DFT results

Task: estimate the HSEsol result for cubic double perovskite Ba2MgOsO6 (P = 3 GPa).
Answer: calculated E_gap 0.00 eV